* KRbSr₂Bi₂ in P4mm, tetragonal: vdW-DF2 maximum zone-centre vibrational frequency of the computational cell 140.6 cm-1, mixing enthalpy with respect to P4/nmm RbSrBi and P4/nmm KSrBi 1.361 meV per atom